Calculated properties

CaHfF6 in P-31c by r²SCAN => formation energy -4.1 eV per atom
LiNbAs<sub>2</sub>O<sub>8</sub> in C2/m, monoclinic by r2SCAN+rVV10 => formation energy -1.9 eV per atom
As<sub>4</sub>Te<sub>3</sub> in R-3m, rhombohedral by r2SCAN+rVV10 => formation energy 0.0 eV per atom
CsInH2 in Cmcm, no spin by r²SCAN => formation energy -0.3 eV per atom
LuHO in P4/nmm by r²SCAN => formation energy -2.3 eV per atom
tetragonal MnFeAs in P4/nmm by r2SCAN+rVV10 => formation energy -0.3 eV per atom
TiUCsTe<sub>5</sub> in Pmma, orthorhombic by r2SCAN+rVV10 => formation energy -1.0 eV per atom
RbLiF2 in Fd-3m by PBE => formation energy -2.7 eV per atom
TlAgTe in Pnma by r²SCAN => formation energy -0.3 eV per atom [experimental value: formation enthalpy -63.6 kJ/mol (298 K, EMF)]
TaMnBa<sub>2</sub>O<sub>6</sub> in I4/mmm, tetragonal by r2SCAN+U => formation energy -3.1 eV per atom
HSF in P21 by r2SCAN+D4 => formation energy -0.7 eV per atom
SrAc2S4 in I-42d by r²SCAN => formation energy -2.5 eV per atom
CrLaLi<sub>3</sub>N<sub>3</sub> in R-3, rhombohedral by r2SCAN+rVV10 => formation energy -0.9 eV per atom
PrSF in P4/nmm by r²SCAN => formation energy -3.4 eV per atom
Mn<sub>2</sub>TeO<sub>6</sub> in P-31c, trigonal by PBE => formation energy -1.3 eV per atom
AgF3 in C2/c, no spin by r²SCAN => formation energy -1.2 eV per atom
RhScF<sub>6</sub> in R-3, rhombohedral by r²SCAN => formation energy -3.0 eV per atom
TaCu<sub>2</sub>PN<sub>4</sub> in Pc, monoclinic by r2SCAN+rVV10 => formation energy -0.5 eV per atom
orthorhombic MoBi<sub>2</sub>O<sub>6</sub> by r2SCAN+rVV10 => formation energy -1.8 eV per atom
Ba<sub>2</sub>LiNaH<sub>6</sub> in Fm-3m, cubic by r²SCAN => formation energy -0.5 eV per atom
Cs<sub>2</sub>PdCl<sub>4</sub> (caesium tetrachloropalladate(II)) in P4/mmm, tetragonal by HSEsol => formation energy -1.6 eV per atom
Rh<sub>3</sub>FeO<sub>6</sub> in R3, rhombohedral by r2SCAN+U => formation energy -1.1 eV per atom
Li<sub>2</sub>PtH<sub>6</sub> (lithium hexahydridoplatinate(IV)) in Fm-3m, cubic by r²SCAN => formation energy -0.4 eV per atom
SrLaAlO4 in I4mm by r2SCAN+U => formation energy -3.5 eV per atom